Simulation summary

We ran LAK on Co1 Fe2 Ni1 (#166) (remark: doubtful: it includes the strain energy of another functional's geometry) and found that its formation energy from the elements is 0.1 eV/atom.
When SnGe2SiO8 (Pmmm) is calculated with PBE, the formation energy from the elements is -1.7 eV/atom.
When P3 Zn1 (#166) is calculated with PBE, the formation energy from the elements is 0.0 eV/atom.
We ran optB88-vdW on Mo1 Nb1 S1 Se3 (#156) and found that its formation energy from the elements is -0.8 eV/atom.
When ordered InSe$_{0.5}$S$_{0.5}$ (#160) is calculated with r2SCAN (remark: doubtful: it includes the strain energy of another functional's geometry), the formation energy from the elements is -0.7 eV/atom.
We ran PET-OMat-S (machine-learned potential) on Co2 Fe1 Ni3 (#12) and found that its formation energy from the elements is 0.0 eV/atom.
When As2 In3 Sb1 (#8) is calculated with PBEsol+D3(BJ) (remark: doubtful: it includes the strain energy of another functional's geometry), the formation energy from the elements is -0.1 eV/atom.
We ran PBE+D3(BJ) on AlAsO$_{4}$ (aluminum arsenate) (#154) and found that its formation energy from the elements is -1.8 eV/atom. Experiment gives it a formation enthalpy of -1431.1 kJ/mol (298.15 K).